Computed values

Cu2HgSiS4 in Pmn21, orthorhombic by PET-MAD-S 1.6+D3(BJ) (machine-learned potential) -> volume 19 Å³/atom
ordered MoS0.5Te1.5, 2D form by DFT-r2SCAN (remark: doubtful) -> electron affinity 4.3 eV
Ca2AgGaN in P21/m, monoclinic by DFT-r2SCAN -> energy of formation -0.6 eV/atom
(111)-oriented Ba2Sr6Au surface in Fm-3m, cubic, film 14.1 angstroms in thickness by DFT-r2SCAN -> work function 2.6 eV
ordered GeSe0.5Te0.5, Ge-site Li (3-fold site) in a sheet, doped with 12.5% lithium by SG4 (remark: doubtful) -> work function 4.2 eV
Ca2PdPtIn12 in I4/mmm, tetragonal by DFT-PBEsol -> volume 25 Å³/atom
In3NP2 in Imm2, orthorhombic, P-site S, on 1 of 10 sublattice sites by DFT-HSE06 -> calculated gap between filled and empty levels 0.000 eV
Ti4CoGe3 in I4/mcm, (101) surface, 11.0 Å film by DFT-r2SCAN -> work function 4.0 eV
La2GeI2 in P-3m1, trigonal by r2SCAN+rVV10 -> mean electron mass 0.36 m_e
ZrPtZnIn, (110)-oriented slab, film thickness ~9 Å by DFT-PBEsol (remark: doubtful) -> density of states within about 0.2 eV of the Fermi level 0.326 states/eV per atom
(11-20)-oriented TlCdSbBr6 surface in P312, trigonal, film 7.1 angstroms in thickness by rev-vdW-DF2 -> ionization energy 7.0 eV
KGdTe4 in P4/nbm, tetragonal by DFT-HSE06 -> largest spin moment on one atom 7.103 μB
Si2N2O in Cmc21, orthorhombic, Si-site Ir, on 1 of 24 sublattice sites by DFT-PBEsol (remark: doubtful: the cell isn't fully relaxed) -> substitution energy 8.3 eV
(110)-oriented Sc2NiAg surface in P4/mmm, tetragonal, film 9.0 angstroms in thickness by PET-OMat-S (machine-learned potential) -> surface energy 1.0 J/m2
Ti3ZnO in Cmcm, orthorhombic, neutral Ti-site vacancy (site 2 of 2), 30-atom supercell, referenced to the pure elements by r2SCAN+D3(BJ) -> defect formation energy 2.6 eV
Au4InSi in P-1, (100) surface, 4.5 Å film by DFT-HSE06 (remark: doubtful) -> work function 4.5 eV